Simulation summary

* one N2 molecule on free-standing graphene with a divacancy, chemisorbed: r2SCAN+rVV10 (remark: bonds of the sheet break open; one such state, which may not be the lowest) maximum atomic displacement in the sheet 0.35 Å, M_tot (spin) 0.00 μ_B